With r2SCAN meta-GGA, we obtain for near-interfacial O_i defect in an a-HfO<sub>2</sub>/a-Al<sub>2</sub>O<sub>3</sub> stack (1.7 Å from interface 1 in a-Al<sub>2</sub>O<sub>3</sub>, coordinated by 2 Al and 1 Hf in the +2 charge state and by 3 Al in the -2 charge state) (remark: one site in one model; a metastable level in HSE06; includes a wider rearrangement of the stack; its depth differs with its charge; the same calculation in HSE06 missed its lab check) a transition level above valence band of amorphous HfO2 (-1/-2) of 1.01 eV.